Calculated properties

## Ga6InN4Sb3 (Cm)
r2SCAN results
mean separation ⟨d⟩ between nitrogen and its 4 closest neighbors: 2.062 Å